Simulation summary

HSE06 on r2SCAN geometries run on amorphous InGaZnO4 of low density (5.24 g/cm³), O atom (bonded to 4 In; 3.46 Å from the defect) at an O vacancy (charge 0; the missing O was bonded to 1 In and 2 Zn; nearest metals In at 1.7 Å, Zn at 1.7 Å, Zn at 2.9 Å, Ga at 3.1 Å and Ga at 3.3 Å) (remark: such values missed their lab check; a learned potential made the glass) finished: ¹⁷O quadrupole coupling C_Q (eQV_zz/h) = 1.88 MHz